First-principles data

According to r2SCAN, Co2Al5 in P63/mmc has a linear thermal expansion coefficient α_a at 300 K of 8.5 ppm/K, a coefficient of linear thermal expansion (CLTE) parallel to b at 300 K of 8.5 ppm/K and a c-axis CTE at 300 K of 11.5 ppm/K. At the r2SCAN level, quartz (silicon(IV) oxide) in No. 154 shows a linear thermal expansion coefficient α_a at 300 K of 9.2 ppm/K, a coefficient of linear thermal expansion (CLTE) parallel to b at 300 K of 9.2 ppm/K and a c-axis CTE at 300 K of 5.8 ppm/K. In experiments on SiO2 (P3221), the linear thermal expansion coefficient is 14 10⁻⁶/K (quartz, in the basal plane, 273 to 373 K) and the linear thermal expansion coefficient is 14 10⁻⁶/K (low quartz, along c, 273 to 833 K). At the r2SCAN level, SrNi2P2 in I4/mmm shows a linear thermal expansion coefficient α_a at 300 K of 19.2 ppm/K, a coefficient of linear thermal expansion (CLTE) parallel to b at 300 K of 19.2 ppm/K and a c-axis CTE at 300 K of 1.2 ppm/K. At the r2SCAN level, TiCuSn in P63mc shows a linear thermal expansion coefficient α_a at 300 K of 17.1 ppm/K, a coefficient of linear thermal expansion (CLTE) parallel to b at 300 K of 17.1 ppm/K and a c-axis CTE at 300 K of -9.8 ppm/K. According to r2SCAN, M-type lutetium orthotantalate has a linear thermal expansion coefficient α_a at 300 K of 17.0 ppm/K, a coefficient of linear thermal expansion (CLTE) parallel to b at 300 K of 8.7 ppm/K and a c-axis CTE at 300 K of 7.3 ppm/K. At the r2SCAN level, Y3Al2 in P42/mnm shows a linear thermal expansion coefficient α_a at 300 K of 11.8 ppm/K, a coefficient of linear thermal expansion (CLTE) parallel to b at 300 K of 11.8 ppm/K and a c-axis CTE at 300 K of 10.5 ppm/K. According to r2SCAN, tetragonal Co2InZr2 in No. 127 has a linear thermal expansion coefficient α_a at 300 K of 8.6 ppm/K, a coefficient of linear thermal expansion (CLTE) parallel to b at 300 K of 8.6 ppm/K and a c-axis CTE at 300 K of 10.5 ppm/K. According to r2SCAN+rVV10, chalcopyrite cadmium tin diarsenide has a linear thermal expansion coefficient α_a at 300 K of 6.6 ppm/K, a coefficient of linear thermal expansion (CLTE) parallel to b at 300 K of 6.6 ppm/K and a c-axis CTE at 300 K of 2.6 ppm/K. As measured, it has a linear thermal expansion coefficient of 4.7 10⁻⁶/K (300 K) and a linear thermal expansion coefficient of 4.5 10⁻⁶/K (along c, 300 K).